Simulation summary

1. α-cristobalite SiO2(101) with 4.9 single silanols per nm², band of the C-H stretch of CH bonded to two C and Hf (10 modes per cell) at the reacting site before the step O-Hf(C5H5)2Cl* + H2O → O-Hf(C5H5)2(OH)* + HCl (earlier: HfCp2Cl2 binds at O-H and loses Cl as HCl), 1.6 nm² cell: PBEsol (remark: not checked against measurements) absolute IR intensity A per cell (E-field perpendicular to the surface) 21 km/mol